Computed values

crystal	space group	system	functional	remark	axial ¹⁰⁷Ag hyperfine coupling b (A∥ = a + 2b) [MHz]
AlN	-	substitutional silver on the aluminum site, charge +1, spin 3/2, about C3v symmetry, nucleus: Ag with 4 N at 2.12 to 2.13 Å, part of the defect and with the most spin	DD-PBE0 on HSE06 geometries	transition-metal guests' couplings missed their lab check; the orbital term is left out, and may be large	0.59
zinc-blende SiGe	F-43m	substitutional silver on the silicon site, an ordered alloy, charge -1, spin 1, about C3v symmetry, nucleus: Ag with 4 Ge at 2.44 to 2.51 Å, part of the defect and with the most spin	HSE06 hybrid DFT	transition-metal guests' couplings missed their lab check; the ground state is unsure; the orbital term is left out, and may be large	7.52